Relaxed structures from a DFT study of AlCl2I adsorbed on Al-terminated D023-ZrAl3(110)

They can include metastable forms and reference structures, such as a clean host or a free molecule. Learned potentials proposed many of the starting structures, and made any amorphous part.

A slab (Al67Cl2IZr18), relaxed in rev-vdW-DF2 with the first 48 atoms held:
88
Lattice="12.1265 0 0 -0.2084 12.1247 0 0 0 25" pbc="T T F"
Al 6.063 0 6
Al 0.993 1.01 6
Al 8.05 2.021 6
Al 2.979 3.031 6
Al 10.036 4.042 6
Al 4.966 5.052 6
Al -0.104 6.062 6
Al 6.952 7.073 6
Al 1.882 8.083 6
Al 8.938 9.094 6
Al 3.869 10.104 6
Al 10.925 11.114 6
Al 3.529 0.505 7.417
Zr 10.662 1.439 7.417
Zr 5.437 2.602 7.417
Al 0.444 3.537 7.417
Al 7.502 4.546 7.417
Zr 2.508 5.481 7.417
Zr 9.41 6.644 7.417
Al 4.416 7.579 7.417
Al 11.474 8.588 7.417
Zr 6.481 9.523 7.417
Zr 1.256 10.685 7.417
Al 8.389 11.62 7.417
Al 6.063 0 8.834
Al 0.993 1.01 8.834
Al 8.05 2.021 8.834
Al 2.979 3.031 8.834
Al 10.036 4.042 8.834
Al 4.966 5.052 8.834
Al -0.104 6.062 8.834
Al 6.952 7.073 8.834
Al 1.882 8.083 8.834
Al 8.938 9.094 8.834
Al 3.869 10.104 8.834
Al 10.925 11.114 8.834
Zr 3.451 0.581 10.25
Al 10.584 1.516 10.25
Al 5.515 2.525 10.25
Zr 0.522 3.46 10.25
Zr 7.423 4.623 10.25
Al 2.43 5.558 10.25
Al 9.488 6.567 10.25
Zr 4.495 7.502 10.25
Zr 11.396 8.665 10.25
Al 6.403 9.599 10.25
Al 1.334 10.608 10.25
Zr 8.467 11.543 10.25
Al 6.055 0.003 11.575
Al 8.051 2.023 11.586
Al 10.033 4.037 11.583
Al -0.103 6.061 11.564
Al 1.884 8.085 11.603
Al 3.868 10.099 11.588
Al 1.007 1.019 11.708
Al 2.968 3.021 11.713
Al 4.978 5.072 11.722
Al 6.932 7.06 11.723
Al 8.939 9.098 11.703
Al 10.914 11.096 11.712
Zr 5.453 2.606 13.04
Zr 2.492 5.487 13.044
Zr 9.411 6.626 13.042
Zr 10.671 1.427 13.06
Zr 6.463 9.543 13.054
Zr 1.271 10.669 13.073
Al 3.489 0.572 13.336
Al 0.507 3.473 13.391
Al 7.432 4.615 13.426
Al 4.44 7.556 13.445
Al 11.405 8.644 13.387
Al 8.466 11.544 13.456
Al 6.082 0.028 14.225
Al 8.057 2.024 14.24
Al 10.03 4.021 14.235
Al 12.001 6.019 14.199
Al 1.846 8.009 14.345
Al 3.898 10.178 14.303
Al 1.008 1.037 14.503
Al 2.979 3.016 14.528
Al 4.96 5.076 14.542
Al 6.928 7.07 14.543
Al 8.925 9.069 14.502
Al 10.928 11.147 14.647
Al 1.343 10.417 15.874
Cl 1.5 8.225 16.693
Cl 11.497 10.917 17.008
I 3.402 11.28 17.258

A slab (Al67Cl2IZr18), relaxed in rev-vdW-DF2 with the first 48 atoms held:
88
Lattice="12.1265 0 0 -0.2084 12.1247 0 0 0 25" pbc="T T F"
Al 6.063 0 6
Al 0.993 1.01 6
Al 8.05 2.021 6
Al 2.979 3.031 6
Al 10.036 4.042 6
Al 4.966 5.052 6
Al -0.104 6.062 6
Al 6.952 7.073 6
Al 1.882 8.083 6
Al 8.938 9.094 6
Al 3.869 10.104 6
Al 10.925 11.114 6
Al 3.529 0.505 7.417
Zr 10.662 1.439 7.417
Zr 5.437 2.602 7.417
Al 0.444 3.537 7.417
Al 7.502 4.546 7.417
Zr 2.508 5.481 7.417
Zr 9.41 6.644 7.417
Al 4.416 7.579 7.417
Al 11.474 8.588 7.417
Zr 6.481 9.523 7.417
Zr 1.256 10.685 7.417
Al 8.389 11.62 7.417
Al 6.063 0 8.834
Al 0.993 1.01 8.834
Al 8.05 2.021 8.834
Al 2.979 3.031 8.834
Al 10.036 4.042 8.834
Al 4.966 5.052 8.834
Al -0.104 6.062 8.834
Al 6.952 7.073 8.834
Al 1.882 8.083 8.834
Al 8.938 9.094 8.834
Al 3.869 10.104 8.834
Al 10.925 11.114 8.834
Zr 3.451 0.581 10.25
Al 10.584 1.516 10.25
Al 5.515 2.525 10.25
Zr 0.522 3.46 10.25
Zr 7.423 4.623 10.25
Al 2.43 5.558 10.25
Al 9.488 6.567 10.25
Zr 4.495 7.502 10.25
Zr 11.396 8.665 10.25
Al 6.403 9.599 10.25
Al 1.334 10.608 10.25
Zr 8.467 11.543 10.25
Al 8.053 2.025 11.585
Al 10.034 4.039 11.587
Al 12.02 6.069 11.588
Al 1.891 8.087 11.563
Al 3.868 10.095 11.606
Al 5.852 12.123 11.583
Al 1.007 1.024 11.705
Al 2.984 3.038 11.68
Al 4.984 5.073 11.723
Al 6.929 7.057 11.724
Al 8.933 9.093 11.687
Al 10.912 11.102 11.707
Zr 5.46 2.597 13.039
Zr 2.494 5.506 13.046
Zr 9.409 6.622 13.037
Zr 10.664 1.433 13.068
Zr 6.462 9.537 13.051
Zr 1.266 10.677 13.073
Al 11.374 8.659 13.34
Al 3.471 0.573 13.367
Al 0.513 3.484 13.413
Al 7.438 4.607 13.415
Al 4.448 7.552 13.425
Al 8.457 11.545 13.434
Al 6.081 0.01 14.23
Al 8.061 2.016 14.24
Al 10.037 4.032 14.243
Al 12.003 6.064 14.242
Al 1.825 8.066 14.2
Al 3.018 3.063 14.447
Al 3.906 10.123 14.354
Al 4.978 5.077 14.542
Al 6.925 7.062 14.543
Al 8.919 9.06 14.472
Al 0.959 1.058 14.584
Al 10.911 11.108 14.584
Al 1.433 10.766 15.861
Cl 3.369 10.089 16.835
Cl 1.589 0.814 16.855
I 11.417 10.011 17.296

A slab (Al67Cl2IZr18), relaxed in rev-vdW-DF2 with the first 48 atoms held:
88
Lattice="12.1265 0 0 -0.2084 12.1247 0 0 0 25" pbc="T T F"
Al 6.063 0 6
Al 0.993 1.01 6
Al 8.05 2.021 6
Al 2.979 3.031 6
Al 10.036 4.042 6
Al 4.966 5.052 6
Al -0.104 6.062 6
Al 6.952 7.073 6
Al 1.882 8.083 6
Al 8.938 9.094 6
Al 3.869 10.104 6
Al 10.925 11.114 6
Al 3.529 0.505 7.417
Zr 10.662 1.439 7.417
Zr 5.437 2.602 7.417
Al 0.444 3.537 7.417
Al 7.502 4.546 7.417
Zr 2.508 5.481 7.417
Zr 9.41 6.644 7.417
Al 4.416 7.579 7.417
Al 11.474 8.588 7.417
Zr 6.481 9.523 7.417
Zr 1.256 10.685 7.417
Al 8.389 11.62 7.417
Al 6.063 0 8.834
Al 0.993 1.01 8.834
Al 8.05 2.021 8.834
Al 2.979 3.031 8.834
Al 10.036 4.042 8.834
Al 4.966 5.052 8.834
Al -0.104 6.062 8.834
Al 6.952 7.073 8.834
Al 1.882 8.083 8.834
Al 8.938 9.094 8.834
Al 3.869 10.104 8.834
Al 10.925 11.114 8.834
Zr 3.451 0.581 10.25
Al 10.584 1.516 10.25
Al 5.515 2.525 10.25
Zr 0.522 3.46 10.25
Zr 7.423 4.623 10.25
Al 2.43 5.558 10.25
Al 9.488 6.567 10.25
Zr 4.495 7.502 10.25
Zr 11.396 8.665 10.25
Al 6.403 9.599 10.25
Al 1.334 10.608 10.25
Zr 8.467 11.543 10.25
Al 6.053 -0.001 11.596
Al 8.048 2.018 11.585
Al 10.04 4.045 11.586
Al 12.019 6.06 11.588
Al 1.887 8.081 11.589
Al 3.872 10.113 11.564
Al 1.015 1.03 11.724
Al 2.962 3.009 11.723
Al 4.965 5.048 11.69
Al 6.939 7.06 11.709
Al 8.95 9.106 11.704
Al 10.932 11.119 11.68
Zr 10.658 1.463 13.039
Zr 5.451 2.583 13.042
Zr 2.486 5.48 13.04
Zr 1.282 10.672 13.042
Zr 9.401 6.646 13.069
Zr 6.474 9.532 13.077
Al 3.499 0.538 13.409
Al 0.508 3.473 13.417
Al 7.425 4.611 13.443
Al 4.489 7.481 13.353
Al 11.42 8.655 13.411
Al 8.467 11.56 13.37
Al 8.057 2.032 14.233
Al 10.032 4.052 14.24
Al 12.011 6.063 14.243
Al 1.882 8.068 14.242
Al 3.854 10.061 14.209
Al 6.076 0.031 14.327
Al 10.96 11.153 14.448
Al 1.021 1.022 14.544
Al 2.972 2.998 14.542
Al 4.933 5.02 14.472
Al 6.943 7.05 14.602
Al 8.991 9.065 14.579
Al 6.555 9.609 15.877
Cl 6.155 7.592 16.914
Cl 8.724 9.699 16.855
I 5.43 11.574 17.247

A slab (Al67Cl2IZr18), relaxed in rev-vdW-DF2 with the first 48 atoms held:
88
Lattice="12.1265 0 0 -0.2084 12.1247 0 0 0 25" pbc="T T F"
Al 6.063 0 6
Al 0.993 1.01 6
Al 8.05 2.021 6
Al 2.979 3.031 6
Al 10.036 4.042 6
Al 4.966 5.052 6
Al -0.104 6.062 6
Al 6.952 7.073 6
Al 1.882 8.083 6
Al 8.938 9.094 6
Al 3.869 10.104 6
Al 10.925 11.114 6
Al 3.529 0.505 7.417
Zr 10.662 1.439 7.417
Zr 5.437 2.602 7.417
Al 0.444 3.537 7.417
Al 7.502 4.546 7.417
Zr 2.508 5.481 7.417
Zr 9.41 6.644 7.417
Al 4.416 7.579 7.417
Al 11.474 8.588 7.417
Zr 6.481 9.523 7.417
Zr 1.256 10.685 7.417
Al 8.389 11.62 7.417
Al 6.063 0 8.834
Al 0.993 1.01 8.834
Al 8.05 2.021 8.834
Al 2.979 3.031 8.834
Al 10.036 4.042 8.834
Al 4.966 5.052 8.834
Al -0.104 6.062 8.834
Al 6.952 7.073 8.834
Al 1.882 8.083 8.834
Al 8.938 9.094 8.834
Al 3.869 10.104 8.834
Al 10.925 11.114 8.834
Zr 3.451 0.581 10.25
Al 10.584 1.516 10.25
Al 5.515 2.525 10.25
Zr 0.522 3.46 10.25
Zr 7.423 4.623 10.25
Al 2.43 5.558 10.25
Al 9.488 6.567 10.25
Zr 4.495 7.502 10.25
Zr 11.396 8.665 10.25
Al 6.403 9.599 10.25
Al 1.334 10.608 10.25
Zr 8.467 11.543 10.25
Al 8.052 2.023 11.583
Al 10.045 4.042 11.605
Al 12.019 6.054 11.563
Al 1.876 8.086 11.588
Al 3.872 10.106 11.587
Al 5.851 12.121 11.585
Al 1.009 1.034 11.723
Al 2.959 3.013 11.723
Al 4.959 5.047 11.681
Al 6.94 7.059 11.705
Al 8.951 9.107 11.708
Al 10.925 11.119 11.688
Zr 5.443 2.578 13.038
Zr 2.483 5.495 13.046
Zr 1.278 10.687 13.037
Zr 10.647 1.458 13.051
Zr 9.418 6.634 13.073
Zr 6.488 9.52 13.068
Al 11.402 8.686 13.338
Al 3.468 0.567 13.415
Al 0.471 3.506 13.426
Al 7.432 4.601 13.367
Al 4.471 7.51 13.413
Al 8.466 11.553 13.433
Al 8.04 2.002 14.23
Al -0.088 6.12 14.2
Al 1.88 8.103 14.242
Al 3.878 10.103 14.243
Al 5.86 12.112 14.24
Al 10.018 4.003 14.353
Al 4.935 5.012 14.447
Al 1.005 1.038 14.543
Al 2.956 3.018 14.542
Al 10.957 11.134 14.472
Al 6.903 7.103 14.585
Al 8.945 9.108 14.586
Al 9.334 6.462 15.864
Cl 10.046 4.536 16.835
Cl 7.166 6.471 16.858
I 10.055 8.622 17.295

A slab (Al67Cl2IZr18), relaxed in rev-vdW-DF2 with the first 48 atoms held:
88
Lattice="12.1265 0 0 -0.2084 12.1247 0 0 0 25" pbc="T T F"
Al 6.063 0 6
Al 0.993 1.01 6
Al 8.05 2.021 6
Al 2.979 3.031 6
Al 10.036 4.042 6
Al 4.966 5.052 6
Al -0.104 6.062 6
Al 6.952 7.073 6
Al 1.882 8.083 6
Al 8.938 9.094 6
Al 3.869 10.104 6
Al 10.925 11.114 6
Al 3.529 0.505 7.417
Zr 10.662 1.439 7.417
Zr 5.437 2.602 7.417
Al 0.444 3.537 7.417
Al 7.502 4.546 7.417
Zr 2.508 5.481 7.417
Zr 9.41 6.644 7.417
Al 4.416 7.579 7.417
Al 11.474 8.588 7.417
Zr 6.481 9.523 7.417
Zr 1.256 10.685 7.417
Al 8.389 11.62 7.417
Al 6.063 0 8.834
Al 0.993 1.01 8.834
Al 8.05 2.021 8.834
Al 2.979 3.031 8.834
Al 10.036 4.042 8.834
Al 4.966 5.052 8.834
Al -0.104 6.062 8.834
Al 6.952 7.073 8.834
Al 1.882 8.083 8.834
Al 8.938 9.094 8.834
Al 3.869 10.104 8.834
Al 10.925 11.114 8.834
Zr 3.451 0.581 10.25
Al 10.584 1.516 10.25
Al 5.515 2.525 10.25
Zr 0.522 3.46 10.25
Zr 7.423 4.623 10.25
Al 2.43 5.558 10.25
Al 9.488 6.567 10.25
Zr 4.495 7.502 10.25
Zr 11.396 8.665 10.25
Al 6.403 9.599 10.25
Al 1.334 10.608 10.25
Zr 8.467 11.543 10.25
Al 6.064 0 11.595
Al 8.049 2.017 11.602
Al 10.028 4.044 11.573
Al -0.103 6.064 11.584
Al 1.879 8.08 11.582
Al 3.868 10.104 11.562
Al 0.994 1.016 11.707
Al 2.969 3.013 11.709
Al 4.983 5.06 11.709
Al 6.941 7.061 11.715
Al 8.951 9.113 11.723
Al 10.903 11.103 11.724
Zr 9.426 6.647 13.042
Zr 6.465 9.527 13.041
Zr 1.256 10.669 13.043
Zr 10.646 1.461 13.058
Zr 5.447 2.583 13.075
Zr 2.521 5.468 13.053
Al 7.466 4.606 13.337
Al 3.458 0.555 13.391
Al 0.523 3.463 13.435
Al 4.483 7.51 13.391
Al 11.404 8.657 13.427
Al 8.409 11.604 13.449
Al 10.072 4.072 14.215
Al -0.09 6.067 14.237
Al 1.878 8.061 14.233
Al 3.846 10.056 14.196
Al 5.814 12.045 14.331
Al 8.087 2.102 14.353
Al 0.984 0.992 14.512
Al 4.974 5.074 14.517
Al 6.951 7.056 14.532
Al 8.932 9.119 14.542
Al 10.899 11.114 14.544
Al 2.978 3.068 14.64
Al 5.574 2.299 15.863
Cl 5.627 0.108 16.684
Cl 7.602 2.762 16.781
I 3.555 3.128 17.465
